Q³ α-cristobalite SiO2(101) surface (4.9 SiOH nm⁻²), band of the bend of OH bonded to Hf and Si (one mode per cell) at the reacting site after the step O-HfCl3* + H2 → O-HfHCl2* + HCl (earlier: HfCl4 binds at O-H and loses Cl as HCl), in-plane cell area of 1.6 nm² | DFT-PBEsol (remark: such values missed their lab check in r2SCAN+rVV10; the product may have lower forms) | harmonic wavenumber: 1152 cm-1
single molybdenum adatom at an A-type step, with its square microfacet, on Zn(0001) | DFT-PBEsol (remark: the same calculation in r2SCAN+rVV10 missed its lab check on metal adatoms; the adatom is metastable, as it's lower once it enters or rearranges the surface; the adatom is partly embedded, or the surface buckles under it; probably depends on the cell's size; functionals disagree on its spin) | adsorption energy at the step's foot, from the free atom (negative if bound): -4.432 eV
the reaction AlH(CH3)2* → AlH(CH3)* + CH3* on Al/Ir-terminated IrAl(110) precovered with 3.9 Al per nm², 1.02 nm² cell | harmonic transition-state theory on rev-vdW-DF2 (remark: this method missed its lab check on clean surfaces' barriers; an adsorbed state may be short-lived; the saddle is mainly another motion than the bond's breaking) | log10 of the backward rate constant in s⁻¹ (300 °C, per site at unit coverages): -3.8
β-Ga2O3 (C2/m), Ti on Ga's site, charge 0, spin 1/2, on the Ga site with 6 O at a mean 2.00 Å, about Cs symmetry | PBEsol on HSE06 geometries | net spin on all the Ga atoms: 0.14 electrons | net spin on all the O atoms: 0.20 electrons | net spin on all the Ti atoms: 0.66 electrons
monoclinic ZrO2 (P21/c), Zn on Zr's site, net spin 1 μB at charge -1 and 0 μB at charge -2 | DD-r2SCAN (remark: one charge is never the lowest (negative U); the carrier changes its orbital on the way; the host also self-traps holes; such barriers missed their lab check, and real ones can be far lower) | Marcus capture barrier (hole capture at charge -2): 0.00 eV
amorphous indium-gallium oxide (2:1 In:Ga), O atom (bonded to 3 In and 1 Ga; 3.24 Å from the defect) at an O vacancy (charge 0; the missing O was bonded to 2 In and 1 Ga; nearest metals Ga at 1.6 Å, In at 2.0 Å, In at 2.6 Å, In at 3.1 Å and In at 3.4 Å) | HSE06 on r2SCAN geometries (remark: such values missed their lab check; a learned potential made the glass) | quadrupole coupling C_Q of ¹⁷O: 1.97 MHz
CZr (Fm-3m, No. 225), oxygen trapped by the carbon vacancy, vacancy creation plus O insertion beside 6 Zr, H2O dissociating to supply O and give off H2, removed C at the pure element's chemical potential | DFT-r2SCAN (remark: not checked against measurements) | solution energy (without zero-point energy): -2.22 eV | solution energy (with zero-point energy): -2.46 eV
cleavage of SiH3CH3* into SiH2CH3* and H* on CoSi(100) with Co/Si termination and 1.9 preadsorbed Cp per nm², in-plane cell area 1.56 nm² | RPBE//rev-vdW-DF2 | reverse activation barrier from the separately adsorbed products: 0.37 eV | energy of the transition state relative to the gas-phase reactant: -0.27 eV
hydroxylated (001) face of anatase-phase TiO2 bearing 4.7 terminal OH groups per square nanometer, C atom (in C7H18NSi, which has no bond to the surface; bonded to 3 H and Si; C-Si 1.86 Å) of reacted trimethyl(pyrrolidino)silane (turned into C7H18NSi (with H from the slab, with no bond to the surface)), adsorbed at an areal density of 0.78/nm² | HSE06 ΔSCF on r2SCAN+rVV10 geometries (remark: its lab check passed, but had no case like this; the real surface's full reconstruction is left out; other products may be lower) | core-level C 1s binding energy (from the vacuum level of the adsorbate-free surface, calibrated to one measured line): 291.10 eV
clean (010)-oriented NiSi surface (Pnma convention, b shorter than a and c), C atom (bonded to H, 2 C and Co; one of 5 alike) of intact adsorbed CoCp2, adsorbed at an areal density of 0.89/nm² | RPBE ΔSCF on r2SCAN+rVV10 geometries (remark: not checked against measurements; the thin slab distorts; the surface is metastable, as it has a lower form; partly dissociated, with a bond stretched by over 18%; a bond of the surface opens) | core-level C 1s binding-energy shift (relative to C bonded to 4 H in gaseous CH4, after adding the adsorbate-free surface's work function): -1.69 eV
O diffusion along the Σ9 (111)/(-1-15)[1-10] asymmetric tilt grain boundary in fcc Cu | DFT-r2SCAN (remark: this method missed its lab check) | migration barrier of the interstitial O (along [1-10]): 0.21 eV | migration barrier of the interstitial O (along [11-2]): 1.54 eV
hcp Ru(0001) / L12 Zr3Al(111) junction, layers listed bottom to top, 16:3 commensurate supercell, up to 0.4% strain, close-packed directions misaligned by 30° between successive crystals | RPBE (remark: the same calculation in r2SCAN missed its lab check; an idealized interface) | work of adhesion (between the lower Ru and the upper Zr3Al): 3.74 J/m²
one adsorbed Pt atom on an Rh(110) substrate | r2SCAN+rVV10 (remark: this method missed its lab check on metal adatoms; the slab's magnetism may be an artefact) | adsorption energy from the free atom (negative if bound): -5.959 eV
SiH3(NMe2) adsorbed on Ge(100)-(2×1), with one SH and one H on each dimer, and every SH on the same side of the row, coverage 0.78 × 10¹⁴ cm⁻², molecular state | r2SCAN+rVV10 (remark: at best metastable, as a reacted form is lower in r2SCAN+rVV10) | net Bader charge on the adsorbate: -0.01 e | vacuum level shift on adsorption: -0.13 eV
amorphous In-Ga oxide (In:Ga = 1:2), Ga atom (bonded to 4 O; to 5 O without the defect; 2.16 Å from the defect) at an O vacancy (charge +2; the missing O was bonded to 3 Ga; nearest metals Ga at 1.9 Å, Ga at 2.2 Å, Ga at 2.6 Å, In at 2.8 Å and Ga at 3.1 Å) | LAK on r2SCAN geometries (remark: such values missed their lab check; a learned potential made the glass; includes a lasting rearrangement of the glass; the sign means little, as η is near 1) | quadrupole coupling C_Q of ⁷¹Ga: -22.1 MHz
AlH(N(CH3)2)2 adsorbed on Al-terminated Ni2Al3(10-11) | detailed balance with unit sticking on rev-vdW-DF2 (remark: this method missed its lab check on binding energies) | log10 of the desorption rate constant in s⁻¹ (200 °C): -13.7 | log10 of the desorption rate constant in s⁻¹ (300 °C): -7.9 | log10 of the desorption rate constant in s⁻¹ (400 °C): -3.8
Si(110) surface with all other sites capped by H, band of the Si-H stretch of SiH bonded to three Si (mixed with the As-H stretch of AsH2 bonded to Ge; 2 modes per cell) at the reacting site after the step AsH3(g) → AsH2* + H* (at two bonded surface atoms (bare Ge and bare Ge)), in-plane cell area of 1.3 nm² | rev-vdW-DF2 (remark: the product may have lower forms) | mean length of the stretching bonds: 1.504 Å
CuPd (Pm-3m, No. 221) | DFT-r2SCAN | Bader charge of Pd (on the site beside 8 Cu and 6 Pd): -0.25 e | Bader charge of Cu (on the site beside 8 Pd and 6 Cu): 0.25 e
Mo(N(CH3)2)4* → Mo(CH3NCH2)(N(CH3)2)3* + H* over Mo(321) at 6.6 preadsorbed CO per nm², in-plane cell area 1.67 nm² | harmonic transition-state theory on optB88-vdW//rev-vdW-DF2 (remark: the same calculation in rev-vdW-DF2 missed its lab check on clean surfaces' barriers; the layer rearranges into a higher form than its reference, and a lower one may exist; may be too fast, as any rise to the separated fragments isn't counted) | log10 of the forward rate constant in s⁻¹ (200 °C): 7.3 | log10 of the forward rate constant in s⁻¹ (300 °C): 8.3 | log10 of the forward rate constant in s⁻¹ (400 °C): 9.0
NbSi2 (P6222, No. 180), freestanding 0.78 nm (10-11) film, 20 atomic planes thick, silicon outermost on each side, initially 0.67 Å from the silicon plane beneath, conduction along [1-210] at 300 K | DFT-r2SCAN (remark: not checked against measurements; partly reconstructed from the ideal cut) | ballistic conductance per width (Fermi level shifted by -0.2 eV): 1.85 G₀/nm | ballistic conductance per width (Fermi level shifted by -0.1 eV): 1.32 G₀/nm | ballistic conductance per width (Fermi level shifted by +0.1 eV): 1.70 G₀/nm | ballistic conductance per width (Fermi level shifted by +0.2 eV): 1.18 G₀/nm
polar orthorhombic (Pca21) HfO2 with N on 3.12% of the anion sites and compensating vacancies on 1.56% of the O sites, (111) film at +2% biaxial strain, Hf32O61N2 cell, uniform polarization reversal with the polar and spacer layers swapping roles | DFT-PBEsol (remark: the same calculation in r2SCAN+rVV10 missed its lab check; another path to the same state is lower; real films switch at far lower fields) | intrinsic coercive field from the path's steepest slope (forward): 15.0 MV/cm | intrinsic coercive field from the path's steepest slope (backward): 13.2 MV/cm
chlorine-on-oxygen substitutional defect in amorphous indium-gallium-zinc oxide (In:Ga:Zn molar ratio of 1:1:2), O site, defect-free cell: d(O–In) = 2.04, 2.17 Å, d(O–Zn) = 2.07, 2.10 Å | DFT-HSE06 (remark: a learned potential made the glass; not checked against measurements; one site in one model; one of its charges may have a lower form; includes a lasting rearrangement of the glass) | transition level below conduction band (+1/-1): -0.58 eV
amorphous InGaZnO4 with a surface OH density of 6.9 nm⁻², band of the symmetric Sn-C stretch of CH3 bonded to Sn (one mode per cell) at the reacting site after the step O-SnMe3* + H2O → O-SnMe2(OH)* + CH4 (earlier: SnMe4 binds at O-H and loses Me as CH4), in-plane cell area of 1.2 nm² | r2SCAN+rVV10 (remark: one small patch, and a learned potential made the glass; the product may have lower forms) | mean length of the stretching bonds: 2.131 Å | Cartesian force constant between the bond's two atoms (along the bond): 11.2 eV/Å²
α-Al2O3 (R-3c, No. 167), Zr–C defect pair (Zr_Al–C_O), charge 0, spin 1/2, about C1 symmetry, nucleus: O with 4 Al at 1.86 to 1.97 Å, 2.63 Å from the atom with the most spin | r2SCAN on HSE06 geometries | quadrupole coupling eQVzz/h of ¹⁷O: 2.05 MHz | net spin on the atom (in its Voronoi cell): 0.035 electrons